Computed values

| formula | space group | functional | result |
|---|---|---|---|
| WMo3 | P2/m | DFT (r2SCAN) | elastic constant (C44) 134 GPa; elastic constant (C55) 150 GPa; elastic constant (C66) 151 GPa; elastic constant (C15) 0.0 GPa; elastic constant (C25) 25.0 GPa; elastic constant (C35) -23.9 GPa |
| triclinic C<sub>6</sub>H<sub>6</sub>BBrO<sub>2</sub> | P-1 | r2SCAN+rVV10 | elastic constant (C44) 11.7 GPa; elastic constant (C55) 4.4 GPa; elastic constant (C66) 4.8 GPa; elastic constant (C14) 1.7 GPa; elastic constant (C15) 2.2 GPa; elastic constant (C16) 0.5 GPa |
| hexagonal ordered Ti<sub>2</sub>Sn<sub>0.5</sub>Ge<sub>0.5</sub>C | P-6m2 | DFT (r2SCAN) | elastic constant (C11) 295 GPa; elastic constant (C12) 85.6 GPa; elastic constant (C13) 86.1 GPa; elastic constant (C33) 298 GPa; elastic constant (C44) 114 GPa |
| tetragonal ordered Hf<sub>0.8</sub>Zr<sub>0.2</sub>Co | P4/mmm | DFT (r2SCAN) | elastic constant (C11) 261 GPa; elastic constant (C12) 91.3 GPa; elastic constant (C13) 90.2 GPa; elastic constant (C33) 263 GPa; elastic constant (C44) 78.5 GPa; elastic constant (C66) 79.0 GPa |